Simulation summary

- (1 0 0)-oriented W2Nb surface (space group Cmmm), t_film = 6.4 Å: DFT (r2SCAN) work function 4.06 eV
- (1 0 0)-oriented Rb3O4F surface (space group I4/mmm), t_film = 10.1 Å: HSEsol work function 4.12 eV
- KRh2P2 (space group I4/mmm), (100) surface, 7.8 Å film: MS-B86bl work function 4.15 eV
- (1 1 1)-oriented L12 Rh3Ti surface, t_film = 13.2 Å: optB88-vdW work function 4.62 eV